When neutral H at an interstitial site (H_i) in 1T-HfS2 (27-atom cell, S-rich) is calculated with MACE-MPA-0+D3(BJ) (machine-learned potential), the defect formation enthalpy ΔHf is 0.3 eV.
When the neutral Nb vacancy (V_Nb) in tantalum niobium carbide (Ta3Nb2C5) [R-3m] (40-atom cell, from the pure elements) is calculated with r2SCAN meta-GGA, the defect formation enthalpy ΔHf is 4.2 eV.
We ran r2SCAN meta-GGA on the neutral Nb vacancy (V_Nb) in NbW intermetallic [Cmmm] (32-atom cell, W-rich) (remark: doubtful: it includes the strain energy of another functional's geometry) and found that its defect formation enthalpy ΔHf is 3.8 eV.
We ran SevenNet-l3i5 (machine-learned potential) on the neutral O vacancy (V_O) (site 2 of 4) in zirconium hafnium oxide (ZrHf3O8) [P2/m] (24-atom cell, from the pure elements) and found that its defect formation enthalpy ΔHf is 7.0 eV.
We ran GGA-PBE on the neutral Sn vacancy (V_Sn) in hafnium zirconium tin selenide (HfZrSnSe6) [P3m1] (36-atom cell, from the pure elements) (remark: doubtful: it includes the strain energy of another functional's geometry) and found that its defect formation enthalpy ΔHf is 4.1 eV.
When the neutral Ge vacancy (V_Ge) (site 5 of 7) in SiGe7 [Cm] (32-atom cell, Ge-rich) is calculated with GGA-PBE, the defect formation enthalpy ΔHf is 2.2 eV.
When a neutral Ni-on-Pt antisite (Ni_Pt) in hafnium platinum nickel germanide (Hf2PtNiGe2) [P-4m2] (24-atom cell, from the pure elements) is calculated with AM05 (remark: doubtful: it includes the strain energy of another functional's geometry), the defect formation enthalpy ΔHf is 0.7 eV.
We ran r2SCAN meta-GGA on the neutral Zn vacancy (V_Zn) in smithsonite (ZnCO3) (40-atom cell, from the pure elements) and found that its defect formation enthalpy ΔHf is 6.2 eV.
When neutral O at an interstitial site (O_i) in alpha′-Ag3In [Pm-3m] (32-atom cell, In-rich) is calculated with GGA-PBE, the defect formation enthalpy ΔHf is -0.6 eV.
We ran MACE-MPA-0 (machine-learned potential) on the neutral As vacancy (V_As) (site 1 of 6) in gallium aluminum arsenide (GaAl5As6) [P3m1] (36-atom cell, from the pure elements) and found that its defect formation enthalpy ΔHf is 3.5 eV.
We ran GGA-PBEsol on neutral H at an interstitial site (H_i) in copper indium gallium oxide (Cu2InGaO4) [P-3m1] (32-atom cell, from the pure elements) and found that its defect formation enthalpy ΔHf is 0.6 eV.
We ran r2SCAN meta-GGA on a neutral Al vacancy in ScAlO3 [R32] (40-atom cell, from the pure elements) and found that its defect formation enthalpy ΔHf is 12.6 eV.
When the neutral Si vacancy (V_Si) (site 2 of 2) in 6R-CaSi2 (24-atom cell, Ca-rich) is calculated with PET-OMat-S (machine-learned potential), the defect formation enthalpy ΔHf is 1.6 eV.
When the neutral In vacancy (V_In) in indium nitride (InN) (36-atom cell, In-rich) is calculated with GGA-PBEsol, the defect formation enthalpy ΔHf is 6.6 eV.
When a neutral Sn-on-Se antisite (Sn_Se) (site 2 of 3) in Sn2SSe3 [Pm] (24-atom cell, from the pure elements) is calculated with PBE+D3(BJ), the defect formation enthalpy ΔHf is 1.0 eV.
We ran rev-vdW-DF2 on a neutral Au self-interstitial (Au_i) in scandium gold gallium telluride (Sc2AuGaTe5) [P3m1] (36-atom cell, from the pure elements) and found that its defect formation enthalpy ΔHf is 0.0 eV.